First-principles data

Hf3Si3N8 [P-6, hexagonal] by PBE -> θD from the mean sound velocity 369.9 K
K2SrH2Br2 [P4/mmm, tetragonal], on the lattice of K2CaH2Br2 by r²SCAN+D3(BJ) -> ⟨dNN⟩ 2.759 angstrom, average Sr-site bond length (4 nearest neighbors) 2.255 angstrom
ordered Sn0.5Ge0.5S0.25Se0.75 [Pm, monoclinic] by rev-vdW-DF2 -> heat of formation -0.4 eV atom⁻¹
IrRuCl6, sheet, +2% uniaxial strain along a shortest lattice vector by HSE06 -> highest spin magnetic moment among all atomic sites 0.870 μB